{"formula": "baddeleyite-type HfO2", "case": "vacancy-silicon pair (V_O–Si_Hf), O site with 3 Hf ligands, mean bond length 2.08 Å, net spin moment 0 μB when the charge is -2 and 1 μB when it is -3, metastable geometry at charge -2", "xc": "HISS", "remark": "it has rearranged away from the named sites; one charge is never the lowest (negative U); such values missed their lab check", "vertical photoionization energy for electron emission from charge state -3 [eV]": 2.23}